Calculated properties

* trigonal NiAl$_{2}$GeO$_{6}$ [P$\bar{3}$m1, #164], (0001) slab: r2SCAN+U surface energy γ 1.31 J m-2
* orthorhombic ZrCuGe [Pnma, #62], (013) slab: r2SCAN meta-GGA surface energy γ 1.79 J m-2
* hexagonal RaGa$_{4}$O$_{7}$ [P6$_{3}$/m, #176]: r2SCAN meta-GGA shear modulus μ 70 GPa, Young's modulus 181 GPa
* orthorhombic La$_{5}$Sn$_{4}$ [Pnma, #62], elements: metals: r2SCAN meta-GGA lowest antisite pair formation energy 2.81 eV